First-principles data

We ran r2SCAN+U on monoclinic trirutile CrTa2O6 and found that its ΔHf is -2.91 eV/atom.

When BaThTeO6 in P-6c2, no. 188 is calculated with DFT-r2SCAN, the ΔHf is -2.55 eV/atom.

When BaSnN2 in P2_12_12_1, no. 19 (spin polarization neglected) is calculated with DFT-r2SCAN, the ΔHf is -0.44 eV/atom.

We ran DFT-PBE on HfTiMo in Cmcm, no. 63 and found that its ΔHf is -0.09 eV/atom.

In experiments on FeO (NaCl type, Fm-3m), the formation enthalpy is -266 kJ/mol. We ran DFT-HSE06 on FeO in P4_2/mmc, no. 131 and found that its ΔHf is -1.50 eV/atom.

When KFeSiO4 in P63 is calculated with r2SCAN+U, the ΔHf is -2.43 eV/atom.

We ran DFT-r2SCAN on V2BP in P6_3/mmc, no. 194 and found that its ΔHf is -0.75 eV/atom.

When SbNS2F6 in C2/m, no. 12 is calculated with rev-vdW-DF2, the ΔHf is -1.54 eV/atom.